ZrNBr, sheet, +2% biaxial strain in its plane | optB88-vdW (remark: without LO-TO splitting) | highest-frequency Γ mode without LO–TO splitting 601 cm^-1
SiCl3 in C2/m, shear strain of +6.75% between the [010] and [100] directions | r2SCAN+D3(BJ) | ΔE vs. the undeformed cell 2.592 meV atom⁻¹ | tangential stress 0.434 GPa
AlMn in Pm-3m | RPBE | net magnetic moment μ 0.9 Bohr magnetons per atom
In4Al4Sb5As3 in P3m1 | PET-OMat-S (machine-learned potential) | lowest optical-branch frequency at the BZ center (negative for an imaginary mode) 20.32 cm^-1